DFT results

Calculations on CuO₆SrTe in P-31c, No. 163 (+1.6% equibiaxial strain in (0001)) with PET-OMat-S (machine-learned potential) yield a volume of 14.3 Å³ per atom.

With SevenNet-l3i5 (machine-learned potential), we obtain for Ag₈Li in P-3m1, No. 164 a volume of 17.8 Å³ per atom.

With HSE, we obtain for F₆GaLiTl₂ in Fm-3m, No. 225 a volume of 14.3 Å³ per atom.

Calculations on Au₆NiPd in I4/mmm, No. 139 with PET-OMat-S (machine-learned potential) yield a volume of 16.7 Å³ per atom.